Formula & Case & Theory & Remark & Result \\
\hline
hydroxylated α-cristobalite SiO2(101) (single silanols, 4.9 OH/nm²) & band of the antisymmetric C-H stretch of CH3 bonded to Hf (2 modes per cell) at the reacting site after the step O-H* + Hf(MeCp)2Me(OMe) → O-Hf(MeCp)Me(OMe)* + MeCpH, simulation cell of 1.6 nm² & PBEsol & the product may have lower forms & mean length of the stretching bonds 1.106 Å \\
a-InGaZnO4 surface at a coverage of 6.9 OH/nm² & band of the antisymmetric C-H stretch of CH3 bonded to C (4 modes per cell) at the reacting site before the step O-SiH2(NEt2)* + H2O → O-SiH2(OH)* + HNEt2 (earlier: SiH2(NEt2)2 binds at O-H and loses NEt2 as HNEt2), simulation cell of 1.2 nm² & PBEsol & one small patch, and a learned potential made the glass & mean length of the stretching bonds 1.103 Å \\
(0001) face of beta-Si3N4 carrying 6.0 NH2 sites and 6.0 NH sites per nm² & band of the Hf-N stretch of N bonded to two C and Hf (mixed with the rock of CH3 bonded to N; one mode per cell) at the reacting site before the step N-Hf(NH2)(NMe2)2* + NH3 → N-Hf(NH2)2(NMe2)* + HNMe2 (earlier: Hf(NMe2)4 binds at N-H and loses NMe2 as HNMe2, then NH3 replaces the grafted group's NMe2 with NH2, releasing HNMe2), simulation cell of 1.5 nm² & r2SCAN+rVV10 & - & mean length of the stretching bonds 2.057 Å; Cartesian force constant between the bond's two atoms (along the bond) 15.5 eV/Å²; share of the named motion in the band 35 % \\